Calculated properties

(210)-oriented SiY₃ surface (space group Pnma) by DFT (r2SCAN) → work function 3.04 eV
B20 ruthenium monosilicide by the RPA on formation and cohesion (on r2SCAN's orbitals) → formation energy by the RPA -0.61 eV per atom, cohesive energy by the RPA 6.13 eV per atom; vs experiment: RuSi (phase not stated): formation enthalpy = -84.098 kJ/mol
PaV3O6 (space group R3), (0001) surface by r2SCAN+rVV10 (remark: may be polar) → surface energy 1.70 J/m2
Ba4Bi2O (space group I4mm) by r2SCAN+rVV10 → formation energy -1.73 eV/atom
Ag₂BeSnTe₄ (space group I4̄2m) by hybrid DFT (HSE06) → calculated least direct gap 0.30 eV
O₁₃P₄Y₂ (space group C222₁) by G0W0 with the Bethe-Salpeter equation (from r2SCAN) → calculated optical gap by G0W0 and the Bethe-Salpeter equation 8.15 eV, energy of the lowest direct exciton by G0W0 and the Bethe-Salpeter equation 8.15 eV, calculated binding energy of the exciton that the optical gap counts 0.91 eV
(100)-oriented CoCs₂F₅ surface (space group P4/mmm) by DFT (r2SCAN) (remark: may be polar) → surface energy 0.56 J/m2
(301)-oriented BeTa₂ surface (space group I4/mcm) by DFT (r2SCAN) → surface energy 3.12 J/m2
BaBi₂Mo₄O₁₆ (space group C2/c) by r2SCAN+rVV10 → calculated band gap 3.11 eV
dialuminum trisulfide (Al₂S₃) (space group R3̄c), element: Al by GIPAW in r2SCAN-L, on the structure from r2SCAN → mean shift of ²⁷Al 12 ppm, largest span of ²⁷Al's shielding 5 ppm
CsCl-type BeTi by DFT (r2SCAN) → net magnetic moment 0.00 μB/atom
CdCu₂GeSe₂Te₂ (space group Fmm2) by DFT (r2SCAN) → net magnetic moment 0.00 μB/atom
antimony monoiodide (SbI) (space group C2/m) by hybrid DFT (HSE06) → calculated least direct gap 1.34 eV
beta-zinc molybdenum oxide by AFQMC on cohesion (with the RPA's size correction) → cohesive energy by AFQMC 5.035 eV per atom, share of the cohesive energy that comes from correlation 56 %
LaNNiP (space group P4/nmm) by DFT (r2SCAN) → formation energy -1.30 eV/atom
In3GaO6 (space group R-3) by DFT (r2SCAN) → electronic permittivity by r2SCAN 4.21